crystal  symmetry  method  net magnetization [μ_B/atom]
CsAuP  Cmce  r²SCAN+rVV10  0.00